Simulation summary

Compound & Case & Theory & Remark & Result \\
\hline
conversion of Al(OH)$_2$(NHAl(OH)$_2$(H$_2$O))(H$_2$O) into Al(OH)$_2$(OOH)(H$_2$O) and Al(OH)$_2$(NH$_2$)(H$_2$O) by reaction with H$_2$O$_2$ in water & in pure water, 1 M undissociated molecules, continuum solvation only & DLPNO-CCSD(T)/CBS//B3LYP-D4 plus ωB97M-V/SMD solvation & checked against only a few measurements & Δ$_r$G(25 °C) -24.6 kJ/mol \\
aq. reaction producing SiHF(NH$_2$)$_2$ + SiH$_4$ from HF + SiH(NH$_2$)$_2$(SiH$_3$) & in pure water, 1 M undissociated molecules, continuum solvation only & ωB97M-V/C-PCM//B3LYP-D4 & checked against only a few measurements & Δ$_r$G(25 °C) -169.6 kJ/mol \\
aq. reaction producing H$_2$O + SiH$_2$(OH)(OAsH$_2$) from H$_2$O$_2$ + SiH$_2$(OH)(AsH$_2$) & in pure water, 1 M undissociated molecules, continuum solvation only & r²SCAN-D4/SMD//B3LYP-D4 & checked against only a few measurements & Δ$_r$G(25 °C) -374.9 kJ/mol \\
aq. reaction producing SiH(OH)(GeH$_3$)$_2$ + SiH$_4$ from H$_2$O + SiH(GeH$_3$)$_2$(SiH$_3$) & in pure water, 1 M undissociated molecules, continuum solvation only & r²SCAN-D4/SMD//B3LYP-D4 & checked against only a few measurements & Δ$_r$G(25 °C) -56.6 kJ/mol \\
reaction H$_2$O$_2$ + Si(OH)$_3$(OSiF(OH)$_2$) → SiF(OH)$_2$(OOH) + Si(OH)$_4$ in aqueous solution & in pure water, 1 M undissociated molecules, continuum solvation only & DLPNO-CCSD(T)/CBS//B3LYP-D4 plus ωB97M-V/SMD solvation & checked against only a few measurements & Δ$_r$G(25 °C) 33.0 kJ/mol \\
aqueous process yielding Si(CH$_3$)$_3$(OP(O)(OH)$_2$) + SiH$_3$(NH$_2$) from Si(CH$_3$)$_3$(NHSiH$_3$) + H$_3$PO$_4$ & in pure water, 1 M undissociated molecules, continuum solvation only & ωB97M-V/SMD//B3LYP-D4 & checked against only a few measurements & Δ$_r$G(25 °C) -49.4 kJ/mol; ΔE$_{rxn}$ (electronic) -53.8 kJ/mol \\
aq. reaction producing CH$_3$COOH + Si(OH)$_2$(GeH$_3$)(OGeH$_3$) from CH$_3$C(O)OOH + Si(OH)$_2$(GeH$_3$)$_2$ & in pure water, 1 M undissociated molecules, continuum solvation only & ωB97M-V/SMD//B3LYP-D4 & checked against only a few measurements & Δ$_r$G(25 °C) -473.5 kJ/mol; ΔE$_{rxn}$ (electronic) -479.8 kJ/mol \\
conversion of In(OH)$_2$(OGa(OH)$_2$(H$_2$O))(H$_2$O) into Ga(OH)$_3$(H$_2$O) and InF(OH)$_2$(H$_2$O) by reaction with HF in water & in pure water, 1 M undissociated molecules, continuum solvation only & DLPNO-CCSD(T)/CBS//B3LYP-D4 plus ωB97M-V/SMD solvation & checked against only a few measurements; the continuum hydrates HF too weakly & Δ$_r$G(25 °C) -8.9 kJ/mol \\
aq. reaction producing CH$_3$(NH$_2$) + Si(OH)(NH$_2$)$_3$ from Si(NH$_2$)$_3$(NHCH$_3$) + H$_2$O & in pure water, 1 M undissociated molecules, continuum solvation only & DLPNO-CCSD(T)/CBS//B3LYP-D4 plus ωB97M-V/SMD solvation & checked against only a few measurements & Δ$_r$G(25 °C) -56.0 kJ/mol \\
solution-phase reaction Sn(OH)$_3$(OSn(OH)$_3$) + H$_2$SO$_4$ = Sn(OH)$_3$(OS(O)$_2$(OH)) + Sn(OH)$_4$ (as written, in water) & in pure water, 1 M undissociated molecules, continuum solvation only & LC-ωPBE-D3(BJ)/SMD//B3LYP-D4 & checked against only a few measurements & Δ$_r$G(25 °C) -23.5 kJ/mol \\
the aqueous reaction H3PO4 + GeH2(GeH3)2 → P(O)(OH)2(OGeH(GeH3)2) + H2 & undissociated molecules at 1 mol/L in pure water, no explicit solvent & ωB97M-V/C-PCM//B3LYP-D4 & checked against only a few measurements & Δ$_r$G(25 °C) 1.6 kJ/mol \\
aq. reaction producing CH$_3$COOH + Si(OH)$_3$(OGeH$_3$) from CH$_3$C(O)OOH + Si(OH)$_3$(GeH$_3$) & in pure water, 1 M undissociated molecules, continuum solvation only & ωB97M-V/SMD//B3LYP-D4 & checked against only a few measurements & Δ$_r$G(25 °C) -473.2 kJ/mol; ΔE$_{rxn}$ (electronic) -481.9 kJ/mol \\
aqueous reaction H2O + H12Si6 (SMILES [SiH2]1[SiH2][SiH2][SiH2][SiH2][SiH2]1) → SiH2(OH)(SiH2SiH2SiH2SiH2SiH3) & in pure water, 1 M undissociated molecules, continuum solvation only & ωB97M-V/C-PCM//B3LYP-D4 & checked against only a few measurements & Δ$_r$G(25 °C) -41.5 kJ/mol \\
reaction HF + SiF$_3$(OP(O)(OH)$_2$) → SiF$_4$ + H$_3$PO$_4$ in aqueous solution & in pure water, 1 M undissociated molecules, continuum solvation only & DLPNO-CCSD(T)/CBS//B3LYP-D4 plus ωB97M-V/SMD solvation & checked against only a few measurements; the continuum hydrates HF too weakly & Δ$_r$G(25 °C) -36.9 kJ/mol \\
aq. reaction producing SiCl(CH$_3$)$_3$ + SiH$_3$(OH) from Si(CH$_3$)$_3$(OSiH$_3$) + HCl & in pure water, 1 M undissociated molecules, continuum solvation only & r²SCAN-D4/SMD//B3LYP-D4 & checked against only a few measurements & Δ$_r$G(25 °C) -6.7 kJ/mol \\
aq. reaction producing PH$_3$ + InF(OH)$_2$(H$_2$O) from HF + In(OH)$_2$(PH$_2$)(H$_2$O) & in pure water, 1 M undissociated molecules, continuum solvation only & ωB97M-V/SMD//B3LYP-D4 & checked against only a few measurements; the continuum hydrates HF too weakly & Δ$_r$G(25 °C) -19.4 kJ/mol; ΔE$_{rxn}$ (electronic) -11.1 kJ/mol \\
the aqueous reaction H2O + B(OH)2(OB(OH)2) → B(OH)3 + B(OH)3 & undissociated molecules at 1 mol/L in pure water, no explicit solvent & PBE0-D3(BJ)/SMD//B3LYP-D4 & checked against only a few measurements & Δ$_r$G(25 °C) -19.8 kJ/mol \\
reaction HF + Si(OH)$_3$(OSi(OSiH$_3$)$_3$) → SiF(OH)$_3$ + Si(OH)(OSiH$_3$)$_3$ in aqueous solution & in pure water, 1 M undissociated molecules, continuum solvation only & DLPNO-CCSD(T)/CBS//B3LYP-D4 plus ωB97M-V/SMD solvation & checked against only a few measurements; the continuum hydrates HF too weakly & Δ$_r$G(25 °C) -31.5 kJ/mol \\
aq. reaction producing SiH$_2$(NH$_2$)(SiH$_3$) + SiH$_4$ from NH$_3$ + SiH$_2$(SiH$_3$)$_2$ & in pure water, 1 M undissociated molecules, continuum solvation only & ωB97M-V/SMD//B3LYP-D4 & checked against only a few measurements & Δ$_r$G(25 °C) -33.5 kJ/mol; ΔE$_{rxn}$ (electronic) -26.5 kJ/mol \\
the aqueous reaction H2O2 + Zn(OH)(OSn(OH)3)(H2O)2 → Zn(OH)(OOH)(H2O)2 + Sn(OH)4 & undissociated molecules at 1 mol/L in pure water, no explicit solvent & ωB97M-V/SMD//B3LYP-D4 & checked against only a few measurements & Δ$_r$G(25 °C) 2.2 kJ/mol; ΔE$_{rxn}$ (electronic) 27.3 kJ/mol \\
conversion of Al(OH)$_2$(NHAl(OH)$_2$(H$_2$O))(H$_2$O) into Al(OH)$_2$(NH$_2$)(H$_2$O) and AlF(OH)$_2$(H$_2$O) by reaction with HF in water & in pure water, 1 M undissociated molecules, continuum solvation only & DLPNO-CCSD(T)/CBS//B3LYP-D4 plus ωB97M-V/SMD solvation & checked against only a few measurements; the continuum hydrates HF too weakly & Δ$_r$G(25 °C) -95.7 kJ/mol \\
the aqueous reaction CH3C(O)OOH + GeF(OH)2(SiH3) → CH3COOH + GeF(OH)2(OSiH3) & undissociated molecules at 1 mol/L in pure water, no explicit solvent & PBE0-D3(BJ)/SMD//B3LYP-D4 & checked against only a few measurements & Δ$_r$G(25 °C) -413.2 kJ/mol \\
the aqueous reaction H2O2 + GeH(OH)2(GeH3) → H2O + GeH(OH)2(OGeH3) & undissociated molecules at 1 mol/L in pure water, no explicit solvent & LC-ωPBE-D3(BJ)/SMD//B3LYP-D4 & checked against only a few measurements & Δ$_r$G(25 °C) -372.7 kJ/mol \\
solution-phase reaction Ta(O)(OH)$_2$(OTa(O)(OH)$_2$) + H$_3$PO$_4$ = Ta(O)(OH)$_2$(OP(O)(OH)$_2$) + Ta(O)(OH)$_3$ (as written, in water) & in pure water, 1 M undissociated molecules, continuum solvation only & DLPNO-CCSD(T)/CBS//B3LYP-D4 plus ωB97M-V/SMD solvation & checked against only a few measurements & Δ$_r$G(25 °C) 5.4 kJ/mol \\